DFT results

At the r²SCAN level, RbIrO3 in P63/mmc shows an average surface energy γ_avg of the Wulff particle of 0.28 J/m^2, a relative area of the most exposed facet family in the Wulff construction of 77 %, a flatness of the Wulff construction of 1, a crystal elongation from the Wulff construction of 4.17, a sphericity of the equilibrium crystal shape of 0.75 and an energy of formation of a 5 nm nanocrystal of -1.114 eV per atom.